Computed values

Crystal & Space group & Case & Functional & Remark & Result \\
\hline
non-crystalline Ga-Zn oxide of metal composition Ga:Zn = 1:2 & - & Zn atom (bonded to 4 O at 1.93 to 2.02 Å), defect-free quenched configuration #7 & DFT-r2SCAN & such values missed their lab check; a learned potential made the glass & ⁶⁷Zn quadrupolar coupling constant C_Q -14.4 MHz; electric-field-gradient (EFG) asymmetry η 0.20 \\
gaseous SiCl3(NSi2H6) & - & name: trichloro(disilylamino)silane & G0W0@ωB97X-D3(BJ)//ωB97X-D3(BJ) & not checked against measurements & binding energy of occupied level 13, counted from the highest, with levels of like energy grouped 25.5 eV; binding energy of occupied level 14, counted from the highest, with levels of like energy grouped 26.0 eV; binding energy of occupied level 15, counted from the highest, with levels of like energy grouped 27.2 eV \\
non-crystalline In-Zn oxide of metal composition In:Zn = 1:5 & - & O atom (neighbours Zn at 1.84 Å (which has 4 O), Zn at 1.96 Å (4 O), Zn at 2.00 Å (5 O), In at 2.54 Å (5 O)), pristine, quenched model 2, 1 eV broadening, energies calibrated against the measured ZnO peak & r2SCAN with half a core hole & not checked against measurements; a learned potential made the glass & σ_peak (O K-edge absorption, 1st of 4 peaks) 0.75 Mb; O K-edge absorption cross section at the 2nd of 4 peaks 1.24 Mb; oxygen K-edge X-ray absorption cross section at peak 3 of 4 0.60 Mb; O K-edge XAS peak cross-section (peak 4 of 4) 0.46 Mb \\
rutile SnO2 & P42/mnm & Mo on Sn's site, net spin 0 μB at charge +2 and 1 μB at charge +1 & HISS & such values missed their lab check & structural relaxation energy of the q = +2 state from the atomic positions of the q = +1 state 0.97 eV; HR factor, q = +2, starting at the q = +1 geometry 22; energy of the effective phonon mode at charge +2, 1D configuration coordinate for the +2/+1 transition 38 meV; structural relaxation energy of the q = +1 state from the atomic positions of the q = +2 state 1.03 eV; HR factor, q = +1, starting at the q = +2 geometry 23; energy of the effective phonon mode at charge +1, 1D configuration coordinate for the +2/+1 transition 38 meV \\
Al-segregated W(001)/TiN(001) coincidence interface & - & lowest-energy site, one solute atom per 0.80 nm², 8:9 surface unit cell match, twist angle 45°, TiN strain -0.2% and -0.2% & DFT-r2SCAN & an idealized interface, with no sites tried inside the TiN & shortest Al–W interatomic distance involving the solute 2.64 angstrom; shortest Al–Ti interatomic distance involving the solute 2.71 angstrom; shortest Al–N interatomic distance involving the solute 2.85 angstrom; Bader charge of the Al solute 0.99 e; Voronoi volume of the Al solute 16.3 Å³ \\
TaSi2 (tantalum disilicide) & #180 & Cr on the Si site & RPBE on r2SCAN geometries & - & Cr site moment, m(Cr) 2.48 Bohr magnetons \\
solid Al2(C17H32N3)2(OMe)2(Me)2 (C17H32N3 has SMILES CCN(CC)C(=NC1CCCCC1)[N-]C1CCCCC1) & - & C2/c molecular crystal with 2 formula units in the primitive unit cell & rev-vdW-DF2 & - & density ρ 1.133 g/cm^3; unique-axis length 12.631 angstrom; lowest non-acoustic phonon frequency at the Gamma point 3 cm⁻¹ \\
Zn+Zr co-substituted rocksalt Al0.75Sc0.25N (cation-site fractions: 4.17% Zn, 4.17% Zr) & - & 0 GPa, Al32Sc12Zr2Zn2N48 quasirandom supercell, single configuration & r2SCAN+rVV10 & - & average Bader charge of Al 2.52 e; average Bader charge of Sc 1.90 e; average Bader charge of Zn 1.14 e; average Bader charge of Zr 2.39 e; average Bader charge of N -2.30 e \\
hydroxylated (-111) surface of monoclinic HfO2, bearing 2.3 terminal and 2.3 bridging OH groups per square nanometre & - & reaction O-Si(OEt)3* + H2O → O-Si(OH)(OEt)2* + EtOH (co-reactant's ligand exchange; following O-H* + Si(OEt)4 → O-Si(OEt)3* + EtOH; the grafted Si is bonded to two O of the surface), surface supercell of 1.31 nm² & transition-state theory on rev-vdW-DF2//r2SCAN+rVV10 & r2SCAN+rVV10 missed its lab check on barriers; a higher saddle may lie on the way; the barrier may be largely the molecule's release from another site & log10(rate/s⁻¹) per free site from the gas at 1 Torr, 300 °C -2.1; log10(rate/s⁻¹) per free site from the gas at 1 Torr, 400 °C -1.5; log10 of the rate constant in s⁻¹ from the adsorbed state at 100 °C -8.3; log10 of the rate constant in s⁻¹ from the adsorbed state at 200 °C -3.8; log10 of the rate constant in s⁻¹ from the adsorbed state at 300 °C -0.9; log10 of the rate constant in s⁻¹ from the adsorbed state at 400 °C 1.2 \\
NiCl2(10-14) with one added NiCl2 unit & - & reaction Ni(NMe3)* + 2 Cl* → NiCl2(NMe3)(g) at the added Ni atom (originally bonded to 4 Cl), 1.44 nm² cell & r2SCAN+rVV10 & not checked against measurements & energy required for desorption of the etch product 2.07 eV \\
polar o-phase (Pca21) Hf0.5Zr0.5O2(001) with RuAl(110) top and bottom contacts shorted together & - & 8 cation planes thick, ordered alloy, CsCl-type RuAl strained to fit the film, abrupt single-domain model, polarization counted from cubic fluorite, with 1/2 O added and 1/2 H added for each outermost cation at its top interface, polarized toward the top interface & LDA on r2SCAN+rVV10 geometries & not checked against measurements & out-of-plane electric field in the film (negative when opposite to the polarization) 1.4 MV/cm \\
zinc-blende GaSb & F-43m & interstitial Cu, charge +1, no free-carrier scattering, 1e20 defects/cm³ & r2SCAN + T-matrix and Boltzmann transport & this method missed its lab check on dopants that give free carriers; the defect's scattering is probably a little low & κL (300 K, massless defect, IFC perturbation only) 27.8 W/(m·K) \\